Computed values

* SiH3(NMe2) adsorbed on α-cristobalite SiO2(101) with 4.9 Si-H per nm², adsorbed without dissociation, 0.61/nm²: r2SCAN+rVV10 (remark: not checked against measurements) binding energy to the surface (negative if bound) -0.33 eV
* reaction Ru(dmpd)2* → Ru(dmpd)* + dmpd* on Ru(0001) precovered with 0.6 dmpd per nm², 1.59 nm² cell, dmpd: 2,4-dimethylpentadienyl: optB88-vdW//rev-vdW-DF2 (remark: the same calculation in rev-vdW-DF2 missed its lab check on clean surfaces' barriers; the path may rise further; any barrier to entering the layer is left out; only an estimate, as no saddle converged) transition-state energy relative to the gas-phase reactant -0.20 eV
* amorphous In-Ga-Zn-O (In:Ga:Zn = 1:2:1), O atom (bonded to 3 In and 1 Ga; 3.98 Å from the defect) at an O vacancy holding one H (charge +1; as H on metal; the missing O was bonded to 1 In and 2 Zn; nearest metals Zn at 1.9 Å, In at 1.9 Å, Zn at 1.9 Å, Ga at 3.5 Å and Ga at 3.7 Å): r2SCAN meta-GGA (remark: not checked against measurements; a learned potential made the glass; includes a lasting rearrangement of the glass; without the cell's charged background, about 0.2 eV higher per unit of positive charge; with the core hole its sign may differ) O 1s BE shift (initial state only) vs. mean O BE of the defect-free film 0.39 eV, initial-state ΔBE(O 1s) vs. the same atom without the defect 0.16 eV
* InGaZnO4 (R3m) containing 1.4×10²¹ cm⁻³ of Ce_Zn defects (11.1% of Zn sites), crystal with separate Ga and Zn layers, neutral dopants in a periodic supercell, undoped r2SCAN lattice parameters, without SOC: r2SCAN meta-GGA (remark: the same calculation in HSE06 missed its lab check) absorption-edge blueshift of the pristine host in the rigid-band approximation (RBA) at equivalent electron doping 1.350 eV, optical mass m_opt of the unperturbed host bands filled to the same electron concentration 0.467 mₑ, unscreened plasma energy E_p for an equal density of conduction electrons in the frozen band structure of the undoped crystal 2.01 eV
* Ti2CN [I4_1/amd], V_Ti–Cl complex, Cl next to 5 Ti and 4 C and 5 N, host C displaced off the lattice sites, including the vacancy's formation, Cl taken from HCl with release of H2, removed Ti referred to the pure element: PBEsol on rescaled r2SCAN geometries (remark: not checked against measurements) solution energy without ZPE correction 7.17 eV, energy of solution corrected for zero-point vibrations using r2SCAN frequencies 7.18 eV
* near-interface O vacancy with 2 N substituted for 2 O beside it, for amorphous SiO2 on amorphous InGaZnO4, 0.3 Å into the a-SiO2 from interface 1: HSE06 hybrid DFT (remark: one site in one model; involves a charge at which two N have bonded as N2 or its anion) total spin magnetization in charge state +5 1 μ_B, Hirshfeld spin moment of the N atom carrying the most spin, charge state +5 0.43 μ_B
* Si in place of Hf paired with a vacancy of O at the 180° domain wall on (100) in polar orthorhombic (Pca21) Hf0.5Zr0.5O2, with the tetragonal pattern reversed and the polar layers in register, cations ordered in planes that alternate along c, charge 0, defect at (0, 0, 0) and (0.25, -0.25, 0.25) of the non-polar parent's cell, 3-fold O site, one defect per 51 Å² of wall: HSE06 on r2SCAN+rVV10 geometries (remark: not checked against measurements; the defect partly reverses its neighbours; the wall slides freely from some places) E_b to the domain wall (positive if attractive) 0.243 eV
* polar o-Hf0.5Zr0.5O2 co-doped on the cation sublattice with Ge (6.25%) and Ti (6.25%), stress-free, one Hf14Zr14Ge2Ti2O64 SQS, homogeneous ferroelectric reversal, oxygen shifting across the cation planes via the Pbcm phase: HSE06 on r2SCAN+rVV10 geometries (remark: not checked against measurements) ΔE_sw (switching barrier) 180.4 meV per formula unit
* Ag(111) (clean surface), ordered monolayer of the amine C4H11N (R-NH2 → RNH2*, R = butyl), grafting density 3.97 molecules/nm², 2 per simulation cell: optB88-vdW on rev-vdW-DF2 geometries (remark: not checked against measurements; not every molecule is bonded to the surface) monolayer formation energy per molecule from the uncoated substrate and the vapor (negative values favorable) -0.98 eV
* Al(CH3)3* → Al(CH3)2* + CH3* on the (110) face of IrAl, Al/Ir-terminated, with 7.8 CH3 nm⁻² preadsorbed, periodic surface cell of 1.02 square nanometres: RPBE//rev-vdW-DF2 (remark: the surface itself rearranges; the layer rearranges into a higher form than its reference, and a lower one may exist; getting through the layer probably has a higher barrier; no saddle was found on the path) barrier along the proposed path, relative to the gas-phase reactant 3.25 eV
* single adsorbed tantalum atom on (110)-oriented molybdenum strained 1.5% in biaxial tension: DFT (PBEsol) (remark: the same calculation in r2SCAN+rVV10 missed its lab check on metal adatoms) E_b of the adatom relative to the free atom (negative = bound) -7.739 eV
* pristine (-111) facet of m-HfO2, O atom (bonded to C, and to Hf of the surface; O-C 1.17 Å, O-surface Hf 2.45 Å; one of 2 alike) of intact adsorbed dicobalt hexacarbonyl tert-butylacetylene, adsorption density 0.76 nm⁻²: r2SCAN ΔSCF on r2SCAN+rVV10 geometries (remark: its lab check passed, but had no case like this; at best metastable, as a reacted form is lower; less sure, as electrons probably drifted into a level that the hole pulls down) binding energy E_b of the oxygen 1s level with respect to the vacuum level of the surface without adsorbates (calibrated to one measured line) 538.51 eV, O 1s BE shift from the substrate signal 3.02 eV, O 1s final-state shift vs. the substrate line 0.55 eV
* amorphous In-Ga-Zn-O (In:Ga:Zn = 3:2:1), hydroxyl's O at interstitial H (charge -1; with two electrons trapped on metals): LAK on r2SCAN geometries (remark: such values missed their lab check; a learned potential made the glass; most sites may ionize in a larger cell; some sites aren't minima in HSE06; some sites include a lasting rearrangement of the glass; most sites are probably less stable than at charge +1) 32-site mean of the magnitude of C_Q = eQV_zz/h for O-17 5.72 MHz, smallest absolute ¹⁷O quadrupole coupling constant C_Q among 32 sites 3.68 MHz, maximum absolute nuclear quadrupole coupling constant C_Q of oxygen-17 among 32 sites 7.46 MHz, 1σ dispersion in the magnitude of C_Q (e²qQ/h) for ¹⁷O over 32 sites 1.01 MHz, ¹⁷O C_Q magnitude (mean of the 9 sites with 2 In and 1 Ga neighbors) 5.56 MHz, ¹⁷O C_Q magnitude (mean of the 3 sites with 2 In and 1 Zn neighbors) 6.04 MHz
* lithium and boron co-doped zinc blende ZnO, 4.17 at.% Li and 4.17 at.% B on the cation sublattice, zero stress, one Zn44Li2B2O48 special quasirandom structure (SQS): r2SCAN+rVV10 (remark: not checked against measurements) a-axis length 4.486 Å
* Si(100)-(2×1), with one OH and one H on each dimer, and every OH on the same side of the row, band of the Si-O stretch of OH bonded to Si (2 modes per cell) at the reacting site before the step O-H* + O-MoO2Cl* → (O)2MoO2* + HCl (earlier: MoO2Cl2 binds at O-H and loses Cl as HCl), 1.2 nm² cell: r2SCAN+rVV10 harmonic vibrational frequency (intensity-weighted average) 811 1/cm, harmonic frequency of the deuterated isotopologue (D replacing H) 836 1/cm
* aqueous conversion of [Ca(HSO4)(H2O)7]⁺ (square antiprismatic, singlet, ligand bound by 1 sulfuryl O, protonated at sulfuryl O) to [Ca(HSO4)(H2O)5]⁺ (pentagonal bipyramidal, singlet, ligand bound by 2 sulfuryl O, protonated at sulfuryl O), balanced by liquid water; ligand, in any protonation state: sulfate: r2SCAN-D4/SMD//B3LYP-D4 with no outer waters (remark: not checked against measurements) ΔG° at 25 °C 7.2 kJ/mol